Computed values

1. the gas-phase reaction Zn(OiPr)2 + H2O → Zn(OH)(OiPr) + iPrOH: transition-state theory on r2SCAN-D4//PBE0-D3(BJ) (remark: not checked against measurements; the saddle lies below the separated products; the reactants first form a complex; the barrier from the reactants' complex may be much higher) log10(k_obs/s⁻¹) under pseudo-first-order conditions, 100 Pa co-reactant, 200 °C 4.9, log10(k_obs/s⁻¹) under pseudo-first-order conditions, 100 Pa co-reactant, 300 °C 4.4, log10(k_obs/s⁻¹) under pseudo-first-order conditions, 100 Pa co-reactant, 400 °C 4.1
2. gas-phase reaction AsBr3 + NH3 → AsBr2(NH2) + HBr: transition-state theory on ωB97M-V//PBE0-D3(BJ) (remark: not checked against measurements; the saddle lies below the separated products; the barrier from the reactants' complex may be much higher) log10(k_obs/s⁻¹) under pseudo-first-order conditions, 100 Pa co-reactant, 200 °C -1.7, log10(k_obs/s⁻¹) under pseudo-first-order conditions, 100 Pa co-reactant, 300 °C -0.9, log10(k_obs/s⁻¹) under pseudo-first-order conditions, 100 Pa co-reactant, 400 °C -0.3